Relaxed structures from a DFT study of Ru at the Σ17 (410)[001] symmetric tilt grain boundary in fcc Cu

They can include metastable forms and reference structures, such as a clean host or a free molecule. Learned potentials proposed many of the starting structures, and made any amorphous part.

A periodic cell (Cu161Ru, net moment 1.5 μB), relaxed in r2SCAN with the first 27 atoms held:
162
Lattice="5.3635 -7.3714 0 5.3635 7.3714 0 0 0 23.923" pbc="T T T"
Cu 3.576 -4.219 0
Cu 7.151 -4.219 0
Cu 1.788 -2.368 0
Cu 5.363 -2.368 0
Cu 8.939 -2.368 0
Cu 3.576 -0.563 0
Cu 7.151 -0.563 0
Cu 5.363 3.152 0
Cu 5.363 6.808 0
Cu 5.363 -5.794 1.153
Cu 3.576 1.577 1.153
Cu 7.151 1.577 1.153
Cu 1.788 -0.205 1.53
Cu 5.363 -0.205 1.53
Cu 8.939 -0.205 1.53
Cu 3.576 -2.046 1.851
Cu 7.151 -2.046 1.851
Cu 5.363 5.325 1.851
Cu 3.576 -2.046 22.072
Cu 7.151 -2.046 22.072
Cu 5.363 5.325 22.072
Cu 1.788 -0.205 22.393
Cu 5.363 -0.205 22.393
Cu 8.939 -0.205 22.393
Cu 5.363 -5.794 22.77
Cu 3.576 1.577 22.77
Cu 7.151 1.577 22.77
Cu 5.364 -3.661 2.195
Cu 3.576 3.709 2.195
Cu 7.151 3.71 2.196
Cu 1.788 2.006 2.735
Cu 5.364 2.006 2.738
Cu 8.94 2.005 2.736
Cu 5.364 -7.179 3.205
Cu 3.577 0.192 3.204
Cu 7.152 0.192 3.205
Cu 1.79 -1.55 3.612
Cu 5.366 -1.551 3.614
Cu 8.94 -1.55 3.612
Cu 3.578 -3.251 4.025
Cu 7.153 -3.251 4.025
Cu 5.365 4.122 4.027
Cu 5.366 -4.966 4.437
Cu 3.576 2.405 4.438
Cu 7.154 2.405 4.438
Cu 1.791 0.652 4.894
Cu 5.366 0.65 4.895
Cu 8.941 0.652 4.894
Cu 3.581 -1.098 5.354
Cu 7.155 -1.098 5.354
Cu 5.367 6.276 5.352
Cu 5.369 -2.824 5.781
Cu 3.578 4.548 5.778
Cu 7.158 4.548 5.778
Cu 3.582 -4.544 6.186
Cu 7.156 -4.544 6.186
Cu 5.368 2.825 6.184
Cu 5.369 -6.269 6.61
Cu 3.581 1.099 6.607
Cu 7.157 1.099 6.607
Cu 5.371 -0.655 7.073
Cu 1.795 -0.649 7.063
Cu 8.946 -0.648 7.064
Cu 3.588 -2.404 7.531
Cu 7.155 -2.403 7.532
Cu 5.371 4.969 7.52
Cu 5.373 -4.117 7.944
Cu 3.581 3.253 7.937
Cu 7.161 3.253 7.937
Cu 5.371 1.549 8.346
Cu 1.793 1.557 8.348
Cu 8.949 1.558 8.348
Cu 3.583 -0.191 8.751
Cu 7.161 -0.19 8.751
Cu 5.372 7.188 8.757
Cu 1.792 -2.002 9.215
Cu 8.955 -2.002 9.218
Cu 5.373 -2.018 9.256
Cu 3.576 -3.707 9.785
Cu 7.169 -3.708 9.788
Cu 5.372 3.662 9.762
Cu 5.372 -5.308 10.126
Cu 3.591 2.039 10.102
Cu 7.154 2.039 10.102
Cu 1.794 0.207 10.424
Cu 5.373 0.201 10.432
Cu 8.953 0.207 10.424
Cu 3.56 -1.559 10.805
Cu 7.184 -1.556 10.805
Cu 5.376 5.791 10.807
Cu 5.374 -6.818 11.958
Ru 5.375 -3.123 11.955
Cu 3.587 0.565 11.959
Cu 7.16 0.567 11.959
Cu 1.818 2.339 11.96
Cu 8.928 2.34 11.96
Cu 5.372 2.372 11.96
Cu 3.584 4.212 11.955
Cu 7.162 4.211 11.971
Cu 3.562 -1.56 13.117
Cu 7.186 -1.56 13.116
Cu 5.37 5.79 13.114
Cu 1.793 0.207 13.494
Cu 5.373 0.201 13.486
Cu 8.952 0.208 13.494
Cu 5.373 -5.312 13.794
Cu 3.59 2.037 13.817
Cu 7.155 2.039 13.817
Cu 3.579 -3.709 14.136
Cu 7.167 -3.71 14.136
Cu 5.371 3.66 14.159
Cu 1.79 -2.003 14.703
Cu 5.374 -2.018 14.665
Cu 8.953 -2.003 14.705
Cu 3.582 -0.191 15.168
Cu 7.162 -0.19 15.169
Cu 5.371 7.187 15.164
Cu 5.372 1.548 15.575
Cu 1.793 1.555 15.575
Cu 8.95 1.557 15.575
Cu 5.372 -4.119 15.976
Cu 3.581 3.25 15.983
Cu 7.161 3.251 15.982
Cu 3.588 -2.404 16.389
Cu 7.155 -2.404 16.391
Cu 5.371 4.969 16.401
Cu 5.37 -0.654 16.847
Cu 1.794 -0.649 16.857
Cu 8.946 -0.648 16.859
Cu 5.369 -6.271 17.312
Cu 3.581 1.097 17.315
Cu 7.158 1.098 17.314
Cu 3.582 -4.543 17.736
Cu 7.155 -4.544 17.736
Cu 5.369 2.825 17.737
Cu 5.367 -2.825 18.14
Cu 3.578 4.548 18.143
Cu 7.158 4.548 18.143
Cu 3.58 -1.098 18.567
Cu 7.154 -1.097 18.568
Cu 5.368 6.277 18.569
Cu 1.792 0.652 19.027
Cu 5.367 0.651 19.025
Cu 8.943 0.652 19.027
Cu 5.366 -4.966 19.486
Cu 3.577 2.405 19.483
Cu 7.155 2.405 19.484
Cu 3.577 -3.25 19.898
Cu 7.153 -3.25 19.898
Cu 5.365 4.123 19.895
Cu 1.79 -1.55 20.309
Cu 5.365 -1.551 20.306
Cu 8.941 -1.55 20.309
Cu 5.365 -7.179 20.718
Cu 3.578 0.192 20.718
Cu 7.152 0.192 20.718
Cu 1.789 2.007 21.187
Cu 5.364 2.007 21.184
Cu 8.94 2.006 21.187
Cu 5.363 -3.66 21.727
Cu 3.577 3.71 21.727
Cu 7.151 3.71 21.727

A periodic cell (Cu161Ru), relaxed in r2SCAN with the first 27 atoms held:
162
Lattice="5.3635 -7.3714 0 5.3635 7.3714 0 0 0 23.923" pbc="T T T"
Cu 3.576 -4.219 0
Cu 7.151 -4.219 0
Cu 1.788 -2.368 0
Cu 5.363 -2.368 0
Cu 8.939 -2.368 0
Cu 3.576 -0.563 0
Cu 7.151 -0.563 0
Cu 5.363 3.152 0
Cu 5.363 6.808 0
Cu 5.363 -5.794 1.153
Cu 3.576 1.577 1.153
Cu 7.151 1.577 1.153
Cu 1.788 -0.205 1.53
Cu 5.363 -0.205 1.53
Cu 8.939 -0.205 1.53
Cu 3.576 -2.046 1.851
Cu 7.151 -2.046 1.851
Cu 5.363 5.325 1.851
Cu 3.576 -2.046 22.072
Cu 7.151 -2.046 22.072
Cu 5.363 5.325 22.072
Cu 1.788 -0.205 22.393
Cu 5.363 -0.205 22.393
Cu 8.939 -0.205 22.393
Cu 5.363 -5.794 22.77
Cu 3.576 1.577 22.77
Cu 7.151 1.577 22.77
Cu 5.364 -3.662 2.194
Cu 3.576 3.709 2.194
Cu 7.152 3.709 2.193
Cu 1.788 2.005 2.733
Cu 5.364 2.003 2.732
Cu 8.94 2.004 2.733
Cu 5.366 -7.181 3.203
Cu 3.576 0.191 3.203
Cu 7.153 0.191 3.202
Cu 1.789 -1.553 3.612
Cu 5.366 -1.553 3.61
Cu 8.94 -1.553 3.61
Cu 3.576 -3.253 4.02
Cu 7.153 -3.254 4.021
Cu 5.366 4.117 4.02
Cu 5.364 -4.969 4.434
Cu 3.579 2.401 4.434
Cu 7.154 2.4 4.433
Cu 5.366 0.647 4.89
Cu 8.943 0.647 4.891
Cu 1.791 0.651 4.891
Cu 3.581 -1.1 5.347
Cu 7.156 -1.101 5.346
Cu 5.365 6.272 5.348
Cu 5.366 -2.827 5.77
Cu 3.583 4.544 5.771
Cu 7.156 4.545 5.775
Cu 3.577 -4.551 6.178
Cu 7.156 -4.548 6.179
Cu 5.373 2.82 6.178
Cu 5.366 -6.276 6.606
Cu 3.586 1.095 6.605
Cu 7.157 1.087 6.603
Cu 5.371 -0.654 7.063
Cu 8.946 -0.654 7.064
Cu 1.795 -0.648 7.058
Cu 3.582 -2.407 7.516
Cu 7.159 -2.406 7.512
Cu 5.373 4.966 7.516
Cu 5.363 -4.124 7.924
Cu 3.594 3.248 7.924
Cu 7.158 3.243 7.932
Cu 1.797 1.549 8.335
Cu 5.379 1.544 8.346
Cu 8.938 1.544 8.346
Cu 3.585 -0.195 8.753
Cu 7.159 -0.208 8.76
Cu 5.371 7.177 8.752
Cu 1.797 -1.998 9.206
Cu 5.364 -2.011 9.217
Cu 8.954 -2.011 9.218
Cu 7.162 -3.717 9.715
Cu 3.566 -3.712 9.759
Cu 5.389 3.66 9.761
Cu 5.351 -5.328 10.093
Cu 3.605 2.043 10.095
Cu 7.159 2.027 10.113
Cu 1.797 0.218 10.423
Cu 5.373 0.186 10.432
Cu 8.946 0.184 10.432
Cu 3.567 -1.578 10.806
Cu 7.157 -1.616 10.808
Cu 5.391 5.794 10.805
Cu 3.655 4.238 11.945
Cu 5.368 -6.817 11.96
Cu 5.302 -3.13 11.969
Cu 7.16 0.533 11.959
Cu 3.588 0.554 11.961
Cu 8.943 2.35 11.96
Ru 1.796 2.404 11.96
Cu 5.377 2.351 11.962
Cu 7.16 4.193 11.963
Cu 3.566 -1.579 13.117
Cu 7.164 -1.618 13.111
Cu 5.386 5.789 13.115
Cu 1.795 0.217 13.496
Cu 5.374 0.186 13.49
Cu 8.946 0.187 13.49
Cu 5.351 -5.327 13.825
Cu 3.604 2.041 13.827
Cu 7.159 2.026 13.808
Cu 3.565 -3.713 14.161
Cu 7.163 -3.717 14.205
Cu 5.389 3.657 14.164
Cu 1.794 -1.998 14.714
Cu 5.366 -2.013 14.702
Cu 8.955 -2.011 14.707
Cu 3.583 -0.196 15.167
Cu 7.16 -0.209 15.161
Cu 5.371 7.177 15.167
Cu 1.795 1.546 15.585
Cu 5.378 1.542 15.578
Cu 8.939 1.543 15.577
Cu 5.363 -4.126 15.998
Cu 3.593 3.245 15.999
Cu 7.159 3.242 15.989
Cu 3.581 -2.406 16.403
Cu 7.159 -2.407 16.409
Cu 5.373 4.966 16.405
Cu 5.369 -0.655 16.858
Cu 8.947 -0.653 16.86
Cu 1.794 -0.648 16.863
Cu 5.366 -6.278 17.316
Cu 3.584 1.093 17.318
Cu 7.157 1.086 17.318
Cu 7.157 -4.551 17.743
Cu 3.577 -4.55 17.744
Cu 5.374 2.822 17.744
Cu 7.156 4.545 18.147
Cu 5.365 -2.828 18.152
Cu 3.582 4.544 18.151
Cu 3.58 -1.1 18.575
Cu 7.155 -1.1 18.574
Cu 5.367 6.272 18.575
Cu 1.791 0.649 19.032
Cu 5.366 0.648 19.03
Cu 8.944 0.648 19.032
Cu 5.364 -4.971 19.489
Cu 3.58 2.401 19.489
Cu 7.153 2.4 19.488
Cu 3.576 -3.253 19.903
Cu 7.153 -3.254 19.9
Cu 5.367 4.119 19.903
Cu 1.79 -1.553 20.311
Cu 5.366 -1.553 20.311
Cu 8.94 -1.552 20.312
Cu 5.366 -7.181 20.721
Cu 3.576 0.19 20.721
Cu 7.152 0.193 20.72
Cu 1.788 2.005 21.189
Cu 5.365 2.005 21.19
Cu 8.94 2.005 21.191
Cu 5.363 -3.662 21.728
Cu 3.576 3.709 21.729
Cu 7.152 3.709 21.729

A periodic cell (Cu161Ru), relaxed in r2SCAN with the first 27 atoms held:
162
Lattice="5.3635 -7.3714 0 5.3635 7.3714 0 0 0 23.923" pbc="T T T"
Cu 3.576 -4.219 0
Cu 7.151 -4.219 0
Cu 1.788 -2.368 0
Cu 5.363 -2.368 0
Cu 8.939 -2.368 0
Cu 3.576 -0.563 0
Cu 7.151 -0.563 0
Cu 5.363 3.152 0
Cu 5.363 6.808 0
Cu 5.363 -5.794 1.153
Cu 3.576 1.577 1.153
Cu 7.151 1.577 1.153
Cu 1.788 -0.205 1.53
Cu 5.363 -0.205 1.53
Cu 8.939 -0.205 1.53
Cu 3.576 -2.046 1.851
Cu 7.151 -2.046 1.851
Cu 5.363 5.325 1.851
Cu 3.576 -2.046 22.072
Cu 7.151 -2.046 22.072
Cu 5.363 5.325 22.072
Cu 1.788 -0.205 22.393
Cu 5.363 -0.205 22.393
Cu 8.939 -0.205 22.393
Cu 5.363 -5.794 22.77
Cu 3.576 1.577 22.77
Cu 7.151 1.577 22.77
Cu 5.364 -3.661 2.194
Cu 3.576 3.71 2.194
Cu 7.151 3.71 2.194
Cu 1.789 2.007 2.734
Cu 5.362 2.007 2.733
Cu 8.942 2.007 2.733
Cu 5.365 -7.179 3.202
Cu 3.576 0.192 3.202
Cu 7.153 0.191 3.198
Cu 1.791 -1.552 3.611
Cu 5.365 -1.552 3.612
Cu 8.943 -1.552 3.611
Cu 3.578 -3.252 4.023
Cu 7.153 -3.25 4.024
Cu 5.365 4.12 4.023
Cu 5.368 -4.966 4.437
Cu 3.577 2.405 4.436
Cu 7.154 2.402 4.43
Cu 1.792 0.65 4.892
Cu 5.366 0.654 4.885
Cu 8.944 0.654 4.885
Cu 3.581 -1.101 5.348
Cu 7.156 -1.095 5.343
Cu 5.368 6.273 5.347
Cu 5.371 -2.827 5.777
Cu 3.58 4.545 5.777
Cu 7.155 4.542 5.774
Cu 3.583 -4.545 6.182
Cu 7.159 -4.548 6.184
Cu 5.367 2.825 6.183
Cu 5.369 -6.274 6.6
Cu 3.584 1.095 6.601
Cu 7.158 1.101 6.597
Cu 1.793 -0.661 7.06
Cu 5.371 -0.648 7.053
Cu 8.947 -0.646 7.052
Cu 3.583 -2.405 7.521
Cu 7.161 -2.398 7.514
Cu 5.37 4.965 7.521
Cu 5.374 -4.123 7.944
Cu 3.585 3.246 7.947
Cu 7.158 3.251 7.936
Cu 1.796 1.527 8.334
Cu 5.375 1.547 8.341
Cu 8.942 1.549 8.34
Cu 3.582 -0.196 8.75
Cu 7.16 -0.174 8.739
Cu 5.373 7.175 8.75
Cu 1.796 -2.017 9.229
Cu 5.362 -1.973 9.214
Cu 8.957 -1.973 9.215
Cu 3.599 -3.709 9.767
Ru 7.161 -3.71 9.808
Cu 5.357 3.663 9.768
Cu 5.342 -5.371 10.116
Cu 3.614 2 10.118
Cu 7.159 2.062 10.112
Cu 1.797 0.193 10.435
Cu 5.382 0.219 10.438
Cu 8.94 0.221 10.435
Cu 3.584 -1.573 10.808
Cu 7.16 -1.502 10.812
Cu 5.37 5.798 10.81
Cu 5.4 -3.159 11.859
Cu 3.556 4.209 11.876
Cu 7.159 4.219 11.945
Cu 5.369 -6.826 11.98
Cu 3.586 0.545 11.98
Cu 7.162 0.602 11.981
Cu 1.794 2.324 11.995
Cu 5.364 2.378 11.978
Cu 8.957 2.38 11.977
Cu 3.598 -1.604 13.115
Cu 7.16 -1.58 13.113
Cu 5.36 5.771 13.117
Cu 1.796 0.176 13.505
Cu 5.378 0.205 13.501
Cu 8.942 0.206 13.504
Cu 5.376 -5.342 13.832
Cu 3.578 2.03 13.83
Cu 7.16 2.062 13.833
Cu 3.596 -3.719 14.174
Cu 7.159 -3.715 14.166
Cu 5.358 3.653 14.173
Cu 1.796 -2.023 14.7
Cu 5.379 -2.008 14.707
Cu 8.94 -2.008 14.708
Cu 3.587 -0.206 15.168
Cu 7.158 -0.198 15.172
Cu 5.367 7.166 15.17
Cu 1.795 1.54 15.579
Cu 5.369 1.546 15.585
Cu 8.947 1.546 15.587
Cu 5.375 -4.126 15.995
Cu 3.579 3.245 15.993
Cu 7.158 3.248 16.002
Cu 3.584 -2.408 16.404
Cu 7.157 -2.408 16.407
Cu 5.369 4.963 16.404
Cu 1.794 -0.656 16.856
Cu 5.368 -0.654 16.864
Cu 8.944 -0.653 16.865
Cu 5.37 -6.28 17.32
Cu 3.579 1.09 17.318
Cu 7.156 1.092 17.32
Cu 7.156 -4.553 17.745
Cu 3.582 -4.549 17.745
Cu 5.366 2.823 17.744
Cu 5.367 -2.828 18.151
Cu 3.578 4.544 18.151
Cu 7.155 4.545 18.153
Cu 3.578 -1.102 18.575
Cu 7.154 -1.101 18.575
Cu 5.369 6.27 18.575
Cu 1.791 0.645 19.033
Cu 5.366 0.648 19.033
Cu 8.943 0.649 19.032
Cu 5.365 -4.971 19.49
Cu 3.577 2.4 19.49
Cu 7.153 2.402 19.488
Cu 3.577 -3.253 19.904
Cu 7.152 -3.254 19.902
Cu 5.364 4.118 19.903
Cu 1.788 -1.553 20.315
Cu 5.364 -1.553 20.312
Cu 8.94 -1.552 20.311
Cu 5.364 -7.181 20.72
Cu 3.576 0.19 20.721
Cu 7.153 0.191 20.721
Cu 1.788 2.005 21.19
Cu 5.364 2.005 21.19
Cu 8.939 2.005 21.19
Cu 5.363 -3.661 21.73
Cu 3.575 3.71 21.73
Cu 7.151 3.709 21.729

A periodic cell (Cu161Ru), relaxed in r2SCAN with the first 27 atoms held:
162
Lattice="5.3635 -7.3714 0 5.3635 7.3714 0 0 0 23.923" pbc="T T T"
Cu 3.576 -4.219 0
Cu 7.151 -4.219 0
Cu 1.788 -2.368 0
Cu 5.363 -2.368 0
Cu 8.939 -2.368 0
Cu 3.576 -0.563 0
Cu 7.151 -0.563 0
Cu 5.363 3.152 0
Cu 5.363 6.808 0
Cu 5.363 -5.794 1.153
Cu 3.576 1.577 1.153
Cu 7.151 1.577 1.153
Cu 1.788 -0.205 1.53
Cu 5.363 -0.205 1.53
Cu 8.939 -0.205 1.53
Cu 3.576 -2.046 1.851
Cu 7.151 -2.046 1.851
Cu 5.363 5.325 1.851
Cu 3.576 -2.046 22.072
Cu 7.151 -2.046 22.072
Cu 5.363 5.325 22.072
Cu 1.788 -0.205 22.393
Cu 5.363 -0.205 22.393
Cu 8.939 -0.205 22.393
Cu 5.363 -5.794 22.77
Cu 3.576 1.577 22.77
Cu 7.151 1.577 22.77
Cu 5.363 -3.661 2.192
Cu 3.577 3.711 2.192
Cu 7.151 3.71 2.187
Cu 1.789 2.008 2.733
Cu 5.362 2.007 2.731
Cu 8.941 2.007 2.73
Cu 5.366 -7.18 3.201
Cu 3.574 0.191 3.201
Cu 7.152 0.193 3.202
Cu 1.789 -1.559 3.605
Cu 5.365 -1.551 3.612
Cu 8.943 -1.551 3.612
Cu 3.578 -3.253 4.022
Cu 7.154 -3.249 4.024
Cu 5.364 4.118 4.022
Cu 5.367 -4.968 4.43
Cu 3.577 2.402 4.431
Cu 7.154 2.409 4.424
Cu 1.79 0.647 4.888
Cu 5.363 0.652 4.883
Cu 8.947 0.651 4.884
Cu 3.568 -1.102 5.343
Cu 7.158 -1.095 5.347
Cu 5.378 6.268 5.345
Cu 5.367 -2.827 5.771
Cu 3.584 4.543 5.773
Cu 7.157 4.539 5.781
Cu 3.585 -4.549 6.178
Cu 7.154 -4.548 6.177
Cu 5.367 2.821 6.179
Cu 5.377 -6.275 6.602
Cu 3.571 1.098 6.6
Cu 7.161 1.109 6.58
Cu 5.345 -0.651 7.038
Cu 8.972 -0.654 7.046
Cu 1.793 -0.656 7.068
Cu 3.582 -2.414 7.523
Cu 7.159 -2.402 7.512
Cu 5.372 4.957 7.527
Cu 5.381 -4.119 7.935
Cu 7.16 3.238 7.941
Cu 3.572 3.254 7.934
Cu 1.795 1.546 8.346
Cu 5.343 1.564 8.347
Cu 8.975 1.563 8.354
Cu 3.583 -0.201 8.753
Ru 7.159 -0.178 8.78
Cu 5.372 7.171 8.758
Cu 1.799 -2.015 9.226
Cu 5.362 -2.007 9.23
Cu 8.953 -2.012 9.241
Cu 3.593 -3.711 9.773
Cu 7.157 -3.714 9.757
Cu 5.366 3.66 9.771
Cu 5.383 -5.326 10.119
Cu 3.572 2.05 10.118
Cu 7.161 2.067 10.135
Cu 1.799 0.2 10.42
Cu 5.328 0.214 10.463
Cu 8.99 0.202 10.472
Cu 3.579 -1.58 10.822
Cu 5.389 5.788 10.822
Cu 7.149 -1.619 10.851
Cu 5.41 -6.808 11.982
Cu 5.363 -3.152 12.027
Cu 3.55 0.568 11.982
Cu 7.157 0.552 11.954
Cu 1.795 2.389 11.968
Cu 5.36 2.366 11.972
Cu 8.959 2.361 11.972
Cu 3.591 4.224 12.005
Cu 7.163 4.196 11.96
Cu 3.564 -1.572 13.129
Cu 7.164 -1.573 13.146
Cu 5.39 5.796 13.129
Cu 1.797 0.213 13.536
Cu 5.365 0.206 13.489
Cu 8.954 0.206 13.488
Cu 5.371 -5.326 13.829
Cu 3.583 2.046 13.829
Cu 7.159 2.036 13.811
Cu 3.579 -3.711 14.163
Cu 7.159 -3.708 14.167
Cu 5.376 3.659 14.164
Cu 1.796 -2.004 14.72
Cu 5.363 -2.005 14.7
Cu 8.957 -2.005 14.703
Cu 3.589 -0.191 15.185
Cu 7.159 -0.188 15.171
Cu 5.365 7.181 15.184
Cu 5.37 1.549 15.581
Cu 8.946 1.55 15.581
Cu 1.795 1.559 15.592
Cu 5.369 -4.118 15.993
Cu 7.159 3.246 15.988
Cu 3.584 3.253 15.994
Cu 3.583 -2.405 16.409
Cu 7.158 -2.401 16.4
Cu 5.371 4.966 16.409
Cu 5.372 -0.652 16.865
Cu 8.942 -0.652 16.865
Cu 1.793 -0.645 16.866
Cu 5.367 -6.271 17.325
Cu 3.582 1.1 17.325
Cu 7.156 1.097 17.32
Cu 3.579 -4.547 17.745
Cu 7.156 -4.544 17.749
Cu 5.37 2.824 17.745
Cu 7.155 4.547 18.148
Cu 5.368 -2.826 18.152
Cu 3.579 4.546 18.152
Cu 3.579 -1.096 18.575
Cu 7.155 -1.098 18.577
Cu 5.367 6.275 18.576
Cu 5.367 0.65 19.033
Cu 8.942 0.65 19.033
Cu 1.791 0.651 19.036
Cu 5.365 -4.967 19.494
Cu 3.578 2.404 19.494
Cu 7.154 2.405 19.491
Cu 3.577 -3.25 19.902
Cu 7.153 -3.25 19.903
Cu 5.366 4.121 19.901
Cu 1.79 -1.552 20.313
Cu 5.364 -1.551 20.313
Cu 8.941 -1.551 20.313
Cu 5.364 -7.179 20.722
Cu 3.577 0.192 20.722
Cu 7.153 0.193 20.722
Cu 1.788 2.008 21.191
Cu 5.365 2.006 21.19
Cu 8.94 2.007 21.19
Cu 5.363 -3.66 21.732
Cu 3.577 3.711 21.731
Cu 7.152 3.711 21.731

A periodic cell (Cu161Ru), relaxed in r2SCAN with the first 27 atoms held:
162
Lattice="5.3635 -7.3714 0 5.3635 7.3714 0 0 0 23.923" pbc="T T T"
Cu 3.576 -4.219 0
Cu 7.151 -4.219 0
Cu 1.788 -2.368 0
Cu 5.363 -2.368 0
Cu 8.939 -2.368 0
Cu 3.576 -0.563 0
Cu 7.151 -0.563 0
Cu 5.363 3.152 0
Cu 5.363 6.808 0
Cu 5.363 -5.794 1.153
Cu 3.576 1.577 1.153
Cu 7.151 1.577 1.153
Cu 1.788 -0.205 1.53
Cu 5.363 -0.205 1.53
Cu 8.939 -0.205 1.53
Cu 3.576 -2.046 1.851
Cu 7.151 -2.046 1.851
Cu 5.363 5.325 1.851
Cu 3.576 -2.046 22.072
Cu 7.151 -2.046 22.072
Cu 5.363 5.325 22.072
Cu 1.788 -0.205 22.393
Cu 5.363 -0.205 22.393
Cu 8.939 -0.205 22.393
Cu 5.363 -5.794 22.77
Cu 3.576 1.577 22.77
Cu 7.151 1.577 22.77
Cu 5.364 -3.661 2.195
Cu 3.577 3.71 2.191
Cu 7.15 3.711 2.191
Cu 1.79 2.006 2.733
Cu 5.364 2.007 2.735
Cu 8.938 2.007 2.734
Cu 5.365 -7.175 3.202
Cu 3.576 0.191 3.204
Cu 7.154 0.192 3.204
Cu 1.791 -1.549 3.609
Cu 5.366 -1.549 3.606
Cu 8.941 -1.549 3.609
Cu 3.574 -3.249 4.02
Cu 7.156 -3.25 4.02
Cu 5.365 4.124 4.023
Cu 5.366 -4.962 4.434
Cu 3.581 2.405 4.432
Cu 7.151 2.404 4.433
Cu 5.366 0.646 4.891
Cu 1.793 0.656 4.892
Cu 8.942 0.655 4.892
Cu 5.368 6.284 5.347
Cu 3.579 -1.097 5.352
Cu 7.157 -1.097 5.353
Cu 5.369 -2.816 5.762
Cu 3.583 4.552 5.771
Cu 7.154 4.551 5.772
Cu 3.574 -4.543 6.174
Cu 7.166 -4.542 6.174
Cu 5.368 2.824 6.177
Cu 5.372 -6.264 6.605
Cu 3.588 1.096 6.605
Cu 7.15 1.097 6.604
Cu 5.37 -0.661 7.077
Cu 1.792 -0.641 7.06
Cu 8.949 -0.64 7.06
Cu 3.577 -2.403 7.521
Cu 7.166 -2.402 7.52
Cu 5.369 4.985 7.511
Cu 5.375 -4.104 7.896
Cu 3.602 3.254 7.928
Cu 7.138 3.254 7.927
Cu 5.37 1.541 8.348
Cu 1.814 1.56 8.34
Cu 8.928 1.559 8.336
Cu 3.582 -0.203 8.758
Cu 7.16 -0.204 8.756
Cu 5.371 7.207 8.768
Cu 1.769 -1.983 9.206
Cu 8.974 -1.986 9.211
Cu 5.371 -2.044 9.252
Cu 3.504 -3.687 9.749
Cu 7.237 -3.687 9.753
Cu 5.373 3.661 9.764
Ru 5.371 -5.264 10.138
Cu 3.601 2.027 10.109
Cu 7.142 2.024 10.106
Cu 1.799 0.207 10.445
Cu 5.373 0.182 10.428
Cu 8.945 0.205 10.441
Cu 3.556 -1.579 10.812
Cu 7.185 -1.577 10.812
Cu 5.375 5.779 10.826
Cu 5.374 -3.175 11.905
Cu 5.369 -6.844 11.999
Cu 3.596 0.549 11.968
Cu 7.152 0.551 11.968
Cu 1.825 2.363 11.98
Cu 5.372 2.36 11.966
Cu 8.917 2.367 11.976
Cu 3.602 4.219 12.001
Cu 7.141 4.219 12.017
Cu 3.607 -1.589 13.121
Cu 7.141 -1.589 13.121
Cu 5.369 5.777 13.139
Cu 1.806 0.196 13.497
Cu 5.373 0.197 13.506
Cu 8.935 0.199 13.5
Cu 5.37 -5.322 13.812
Cu 3.589 2.037 13.822
Cu 7.152 2.04 13.822
Cu 3.578 -3.717 14.176
Cu 7.166 -3.718 14.177
Cu 5.369 3.65 14.176
Cu 1.803 -2.01 14.698
Cu 5.372 -2.016 14.716
Cu 8.938 -2.008 14.702
Cu 3.583 -0.197 15.175
Cu 7.157 -0.196 15.176
Cu 5.371 7.18 15.164
Cu 1.794 1.544 15.579
Cu 5.37 1.541 15.59
Cu 8.946 1.546 15.58
Cu 5.371 -4.131 15.993
Cu 3.586 3.247 15.995
Cu 7.154 3.248 15.995
Cu 3.58 -2.409 16.409
Cu 7.159 -2.408 16.41
Cu 5.37 4.969 16.401
Cu 1.792 -0.656 16.861
Cu 5.368 -0.655 16.865
Cu 8.946 -0.655 16.862
Cu 5.368 -6.282 17.32
Cu 3.577 1.096 17.321
Cu 7.159 1.096 17.322
Cu 3.579 -4.552 17.745
Cu 7.157 -4.551 17.745
Cu 5.368 2.821 17.747
Cu 5.367 -2.831 18.15
Cu 3.581 4.543 18.152
Cu 7.153 4.542 18.152
Cu 3.579 -1.1 18.574
Cu 7.154 -1.099 18.575
Cu 5.367 6.271 18.574
Cu 1.79 0.647 19.032
Cu 5.366 0.649 19.032
Cu 8.943 0.647 19.033
Cu 5.365 -4.972 19.49
Cu 3.578 2.401 19.494
Cu 7.153 2.401 19.494
Cu 3.576 -3.252 19.901
Cu 7.152 -3.252 19.901
Cu 5.365 4.119 19.902
Cu 1.789 -1.552 20.311
Cu 5.364 -1.553 20.312
Cu 8.94 -1.552 20.311
Cu 5.364 -7.181 20.722
Cu 3.577 0.19 20.721
Cu 7.152 0.19 20.721
Cu 1.788 2.006 21.189
Cu 5.364 2.006 21.19
Cu 8.94 2.006 21.19
Cu 5.364 -3.661 21.73
Cu 3.576 3.711 21.731
Cu 7.152 3.711 21.73
